According to RPA@r²SCAN, Pd3CuAg2 [P-3m1] has a ΔH_mix relative to PdCu (Pm3̄m) and PdAg (Pm3̄m) of 38.41 meV per atom.